Computed values

BaBi₂O₄ [C2/m, No. 12], Zn in an interstitial position; the study of a defect (r2SCAN+rVV10, against HSE06's band edges); E_f(defect) at E_F = (E_V + E_C)/2 for the most favorable chemical potentials 0.72 eV; formation energy of the interstitial with the Fermi level at midgap, referenced to the pure element -0.32 eV